compound	system	functional	remark	result
aqueous-phase scission of the silicon–oxygen bond in SiF<sub>3</sub>-OSi(OH)<sub>3</sub> (a molecular model for SiO<sub>2</sub>) by the HF<sub>2</sub>⁻ ion	plus 3 explicit H2O, etchant conc. 1 M, proceeding associatively	DLPNO-CCSD(T)/CBS//B3LYP-D4 plus ωB97M-V/SMD solvation	this method missed its lab check; in ωB97M-V/SMD it lies below a neighboring minimum, so is no barrier from that side	Gibbs energy of the third transition state relative to the separated reactants (H transfer, 25 °C) -36.0 kJ/mol
reaction of SiH<sub>3</sub>-NHSiH<sub>3</sub> (H-rich nitride or polysilazane model cluster) with liquid water to break the Si–N bond	associative route in pure H₂O, 3 explicit waters in addition to the reactants	ωB97M-V/SMD//B3LYP-D4	this method missed its lab check; a structure keeps a stray imaginary mode	Gibbs energy of the third transition state relative to the separated reactants (Si-N breaks and Si-O breaks, 25 °C) 88.7 kJ/mol
water-induced splitting of the Si–N linkage of Si(NH<sub>2</sub>)F<sub>2</sub>-NHSiH<sub>3</sub> (a molecular model of silicon nitride) in aqueous media	associative route in pure H₂O, 3 explicit waters in addition to the reactants	r2SCAN-D4/SMD//B3LYP-D4	this method missed its lab check; in ωB97M-V/SMD it lies below a neighboring minimum, so is no barrier from that side	Gibbs energy of the third transition state relative to the separated reactants (2 H transfers, 25 °C) 12.7 kJ/mol
the aqueous cleavage of the Ga-As bond of Ga(OH)2(H2O)-AsH2 (a cluster model of GaAs) by acetic acid	3 further explicit waters, etchant at 1 mol/L, a path on which the metal first binds the new group	r2SCAN-D4/SMD//B3LYP-D4	this method missed its lab check; in ωB97M-V/SMD it lies below a neighboring minimum, so is no barrier from that side; includes the metal's uptake of water; the metal may hold too few waters	Gibbs energy of the third transition state relative to the separated reactants (Ga-As breaks, 25 °C) 0.5 kJ/mol